DFT results

Q: What does r²SCAN+rVV10 give for the band of the C-C stretch of CH3 bonded to C (mixed with the wag of CH2 bonded to C and Si; one mode per cell) at the reacting site after the step Si-H* + Si(nPr)(OMe)3 → Si-Si(nPr)(OMe)2* + MeOH on Si(100)-(2×1), with one H on each dimer atom (1.2 nm² cell) (remark: the product may have lower forms)?
A: The share of the named motion in the band is 63 %.

Q: What does r²SCAN+rVV10 give for a vdW bilayer of In2S3 with α-In2Se3-type layers stacked AcBbA BcCaB and their four-coordinate sides in contact (under a vertical pressure of 2 GPa, sites lettered from the bottom, anions in capitals) (remark: not checked against measurements; a layer's own planes slip at some shifts, so it may keep its form only by symmetry)?
A: The interlayer spacing between the facing atomic planes is 2.759 Å, the electrostatic potential step (vacuum above minus below) is 27.2 mV, the interlayer shear mode of rigid layers is 20.9 cm-1, the interlayer breathing mode of rigid layers is 36.7 cm-1, the mean electrostatic potential at the upper layer's atoms minus the lower's is 27.2 mV and the electron transfer from the lower layer to the upper is -0.01 ×10¹² cm⁻².

Q: What does r²SCAN on HSE06 geometries give for Ga on As's site next to S on As's site in zinc-blende GaAs in F-43m (charge +1, spin 1, about Cs symmetry, nucleus: Ga with 1 Ga at 2.39 Å, 2 As at 2.47 Å and 1 S at 2.50 Å, 2.39 Å from the atom with the most spin) (remark: the ground state is unsure)?
A: The net spin on the atom (in its Voronoi cell) is 0.010 electrons.

Task: estimate the r²SCAN result for Si diffusion along the Σ9 (114)[1-10] symmetric tilt grain boundary in bcc W (remark: this method missed its lab check).
Answer: segregation energy from its most stable site in bulk W (negative if bound) -1.72 eV

Q: What does HSE give for a Mg–Be defect pair (Mg_Ga–Be_Ga) in alpha-GaN (net spin 0 μB at charge 0 and 1 μB at charge -1) (remark: one charge is never the lowest (negative U); the spin is unsure; from an extrapolated curve; such values missed their lab check)?
A: The relaxation energy (charge 0, from the geometry of charge -1) is 0.77 eV and the relaxation energy (charge -1, from the geometry of charge 0) is 3.43 eV.

Task: estimate the r²SCAN + Landauer transport result for the Mo-terminated A15 Mo3Si(001) / 7 F atoms per nm² / Mo2Si-terminated A15 Mo3Si(001) junction (listed from the bottom up, close-packed rows parallel) (remark: this method missed its lab check on sharp joins of pure metals; an idealized interface; may not be converged; a lower structure may exist).
Answer: specific resistance 2.01 fΩ m², mean electron reflection probability 61.8 % and Landauer conductance per area 0.3079 ×10¹⁵ S/m²

Task: estimate the harmonic transition-state theory on r²SCAN+rVV10//rev-vdW-DF2 result for the reaction Ti(CH3)Cl3* → Ti(CH2)Cl3* + H* on Al-terminated γ-TiAl(110) precovered with 8.8 CH3 per nm² (1.37 nm² cell) (remark: the same calculation in rev-vdW-DF2 missed its lab check on clean surfaces' barriers; the surface itself rearranges; the layer has a lower arrangement that the search missed; the search may have missed a lower arrangement of the layer; may include a further rebuilding of the surface; the layer is metastable; only an estimate, as no saddle converged; the slab's lower magnetic state isn't used; may be too fast, as any rise to the separated fragments isn't counted).
Answer: log10 of the forward rate constant in s⁻¹ (200 °C) 0.2, log10 of the forward rate constant in s⁻¹ (300 °C) 2.5 and log10 of the forward rate constant in s⁻¹ (400 °C) 4.1

Task: estimate the r²SCAN result for a Ga atom (bonded to 4 O; 3.55 Å from the defect) at an O vacancy (charge 0; the missing O was bonded to 1 In, 2 Ga and 1 Zn; nearest metals Ga at 1.5 Å, Zn at 1.7 Å, Ga at 2.3 Å, In at 2.3 Å and Ga at 3.5 Å) in amorphous indium gallium zinc oxide with an atomic ratio of In:Ga:Zn = 1:4:1 (remark: not checked against measurements; a learned potential made the glass; with the core hole its sign may differ).
Answer: initial-state Ga 1s binding-energy shift (relative to its element's mean in the defect-free film) -0.35 eV and initial-state Ga 1s binding-energy shift (relative to the same atom without the defect) -0.01 eV